DFT results

When Pb4CdTe5 (I4/mmm) is calculated with r²SCAN, the formation energy is -0.48 eV/atom. We ran SevenNet-l3i5 (machine-learned potential) on Ga3GdPd2 (P6/mmm) and found that its formation energy is -0.76 eV/atom.